First-principles data

cubic LaYRu4 (F-43m) by vdW-DF-cx => density of states N(E) averaged over approximately E_F ± 0.2 eV 1.283 states/eV per atom
orthorhombic V4NiGa (Cmmm) by DFT-HSE06 => density of states N(E) averaged over approximately E_F ± 0.2 eV 0.818 states/eV per atom
Heusler Co2MnSb (Fm-3m), at 1.5 GPa by DFT (LDA) => density of states N(E) averaged over approximately E_F ± 0.2 eV 1.007 states/eV per atom, mean carrier speed at the Fermi energy 2.329 10⁵ m/s, spin polarisation near the Fermi level -52.64 %, maximum site-projected spin moment 3.266 μ_B
tetragonal Mg2YSnN (P4/mmm) by vdW-DF3-opt1 => density of states N(E) averaged over approximately E_F ± 0.2 eV 0.103 states/eV per atom
cubic ZrRu2Sn (Fm-3m), -0.5% isotropic strain within the (001) plane by rev-vdW-DF2 => density of states N(E) averaged over approximately E_F ± 0.2 eV 0.116 states/eV per atom, elastic strain energy 0.955 meV/atom, average in-plane normal stress (+ tensile, − compressive) -1.815 GPa
W3Si4 (I4/mmm), +2.25% shear strain between [110] and [001] by optB88-vdW => density of states N(E) averaged over approximately E_F ± 0.2 eV 0.181 states/eV per atom
tetragonal Ti2PdNi3Al2 (P-4m2) by r2SCAN-L => density of states N(E) averaged over approximately E_F ± 0.2 eV 0.848 states/eV per atom
hexagonal Hf4N2AsTe (P-6m2), lattice parameters set to Hf4C2AsTe values by r2SCAN+D3(BJ) => density of states N(E) averaged over approximately E_F ± 0.2 eV 0.395 states/eV per atom
tetragonal TaNbCu3Al3 (P4mm) by DFT (LDA) => density of states N(E) averaged over approximately E_F ± 0.2 eV 0.503 states/eV per atom
tetragonal CaAuHg3 (I4mm), lattice parameters set to CaAuZn3 values by DFT-PBEsol => density of states N(E) averaged over approximately E_F ± 0.2 eV 0.398 states/eV per atom
trigonal Ti3TaZn2 (P-3m1) by DFT-r2SCAN => density of states N(E) averaged over approximately E_F ± 0.2 eV 1.191 states/eV per atom, direction-averaged Drude plasma frequency 2.989 eV, ħω_p,ab 2.815 eV, c-axis unscreened plasma energy 3.310 eV, direction-averaged ρλ 12.41 10⁻¹⁶ Ω m², in-plane ρ_0 × λ (⊥ c) 13.86 10⁻¹⁶ Ω m²
orthorhombic TiMo5 (Cmmm) by DFT-PBEsol => density of states N(E) averaged over approximately E_F ± 0.2 eV 0.572 states/eV per atom
orthorhombic TiTaPtAl5 (Pmm2) by DFT-HSE06 => density of states N(E) averaged over approximately E_F ± 0.2 eV 0.362 states/eV per atom
tetragonal YTiInAl (P4mm) by WC (remark: not the ground state) => density of states N(E) averaged over approximately E_F ± 0.2 eV 0.766 states/eV per atom, mean carrier speed at the Fermi energy 2.626 10⁵ m/s, spin polarisation near the Fermi level 8.68 %, maximum site-projected spin moment 0.737 μ_B
orthorhombic VMoSi2 (Pmm2), lattice parameters set to TiMoSi2 values by MS1 => density of states N(E) averaged over approximately E_F ± 0.2 eV 0.719 states/eV per atom, mean carrier speed at the Fermi energy 4.226 10⁵ m/s
tetragonal Ti2VCu (P42/mmc) by WC => density of states N(E) averaged over approximately E_F ± 0.2 eV 0.906 states/eV per atom
Sc2SiTe (R-3m), +2% biaxial strain in the (10-10) plane, other dimensions held by AM05 => density of states N(E) averaged over approximately E_F ± 0.2 eV 0.219 states/eV per atom, mean carrier speed at the Fermi energy 5.394 10⁵ m/s, elastic strain energy 9.022 meV/atom, average in-plane normal stress (+ tensile, − compressive) 3.100 GPa
rhombohedral Zr2ZnAl3 (R-3m) by HISS => density of states N(E) averaged over approximately E_F ± 0.2 eV 0.338 states/eV per atom
rhombohedral Pb3Si2 (R-3m) by DFT (LDA) => density of states N(E) averaged over approximately E_F ± 0.2 eV 0.112 states/eV per atom, G_H 26.05 GPa, Hill Young's modulus E_H 66.26 GPa, elastic constant C11 87.45 GPa, elastic constant C12 31.88 GPa, elastic constant C13 25.88 GPa
orthorhombic WMo2VC4 (Pmm2) by DFT-PBEsol => density of states N(E) averaged over approximately E_F ± 0.2 eV 0.445 states/eV per atom, G_H 224.8 GPa, Hill Young's modulus E_H 558.4 GPa, Voigt-Reuss-Hill Poisson ratio ν_VRH 0.242, longitudinal sound velocity v_l (polycrystalline) 8.155 km s⁻¹, transverse acoustic velocity v_T in polycrystalline form 4.758 km s⁻¹
δ′-NbN, at 10 GPa by mBEEF => density of states N(E) averaged over approximately E_F ± 0.2 eV 0.179 states/eV per atom, mean carrier speed at the Fermi energy 4.881 10⁵ m/s
La2Sc3P4As (Imm2), +2.4% biaxial strain in the (010) plane, other dimensions held by AM05 => density of states N(E) averaged over approximately E_F ± 0.2 eV 0.122 states/eV per atom
hexagonal Y5Mg (P-6m2), lattice parameters set to Ca5Mg values by DFT-r2SCAN => density of states N(E) averaged over approximately E_F ± 0.2 eV 2.081 states/eV per atom, direction-averaged Drude plasma frequency 2.019 eV, ħω_p,ab 2.104 eV, c-axis unscreened plasma energy 1.839 eV, direction-averaged ρλ 24.37 10⁻¹⁶ Ω m², in-plane ρ_0 × λ (⊥ c) 23.11 10⁻¹⁶ Ω m²
monoclinic Si4GeSn3 (Cm) by vdW-DF2 => density of states N(E) averaged over approximately E_F ± 0.2 eV 0.057 states/eV per atom